[PBEsol] FeV11 (space group Immm, no. 71) (remark: without LO-TO splitting): highest Γ-point phonon frequency = 295 cm^-1
[PET-MAD-S 1.6 (machine-learned potential)] ordered In0.5Ga0.5Sb (space group Pmc2_1, no. 26) (remark: without LO-TO splitting): highest Γ-point phonon frequency = 207 cm^-1
[r2SCAN] MnPtGe (space group P-6m2) (remark: without LO-TO splitting): highest Γ-point phonon frequency = 235 cm^-1
[PET-OMAD-S (machine-learned potential)] Pd3AuSn2Sb6 (space group R-3) (remark: without LO-TO splitting): highest Γ-point phonon frequency = 195 cm^-1
[PET-OMat-S (machine-learned potential)] PtCo4Rh2 (space group R3m, no. 160) (remark: without LO-TO splitting): highest Γ-point phonon frequency = 268 cm^-1
[PET-OMat-S (machine-learned potential)] SnSi3C (space group R3m) (remark: without LO-TO splitting): highest Γ-point phonon frequency = 730 cm^-1
[PBEsol] ZnCuAuRh (space group F-43m, no. 216) (remark: without LO-TO splitting): highest Γ-point phonon frequency = 210 cm^-1
[EAM (force field)] TaMo6 (space group R-3m) (remark: without LO-TO splitting): highest Γ-point phonon frequency = 248 cm^-1
[PET-OMAD-S+D3(BJ) (machine-learned potential)] RhAsTe (space group Pca2_1, no. 29) (remark: without LO-TO splitting): highest Γ-point phonon frequency = 261 cm^-1
[MACE-MPA-0 (machine-learned potential)] Pt3Co4 (space group I4/mmm, no. 139) (remark: without LO-TO splitting): highest Γ-point phonon frequency = 228 cm^-1
[EAM (force field)] Pd4Ag5 (space group I4/mmm) (remark: without LO-TO splitting): highest Γ-point phonon frequency = 175 cm^-1
[MEAM (force field)] Cu3Ag5 (space group C2/m, no. 12) (remark: without LO-TO splitting): highest Γ-point phonon frequency = 231 cm^-1
[PET-MAD-S 1.6 (machine-learned potential)] InTlF3 (space group C2/m, no. 12) (remark: without LO-TO splitting): highest Γ-point phonon frequency = 405 cm^-1
[PBEsol] PtCuZn3 (space group C2/c) (remark: without LO-TO splitting): highest Γ-point phonon frequency = 227 cm^-1
[PBEsol] SrGaTaO5 (space group C2/c) (remark: without LO-TO splitting): highest Γ-point phonon frequency = 897 cm^-1
[MACE-MPA-0 (machine-learned potential)] Ba4AsSe2 (space group Cmcm, no. 63) (remark: without LO-TO splitting): highest Γ-point phonon frequency = 127 cm^-1
[PBEsol] HfZr2TiN4 (space group P-6m2) (remark: without LO-TO splitting): highest Γ-point phonon frequency = 667 cm^-1
[PBEsol] Zn2Ca2SrSi2 (space group R-3m, no. 166) (remark: without LO-TO splitting): highest Γ-point phonon frequency = 325 cm^-1
[PET-OMat-S (machine-learned potential)] CoRh4Ir5 (space group P4/mmm, no. 123) (remark: without LO-TO splitting): highest Γ-point phonon frequency = 244 cm^-1
[PBEsol] In3CuCa3Si2 (space group P-62m, no. 189) (remark: without LO-TO splitting): highest Γ-point phonon frequency = 262 cm^-1
[PET-OMat-S (machine-learned potential)] AlPt8 (space group I4/mmm, no. 139) (remark: without LO-TO splitting): highest Γ-point phonon frequency = 220 cm^-1
[SevenNet-l3i5+D3(BJ) (machine-learned potential)] IrZrScMg (space group F-43m, no. 216) (remark: without LO-TO splitting): highest Γ-point phonon frequency = 247 cm^-1
[MACE-MPA-0 (machine-learned potential)] TiHfGe (space group I4/mmm, no. 139) (remark: without LO-TO splitting): highest Γ-point phonon frequency = 292 cm^-1
[MEAM (force field)] NiCoMn2 (space group I-4m2, no. 119) (remark: without LO-TO splitting): highest Γ-point phonon frequency = 257 cm^-1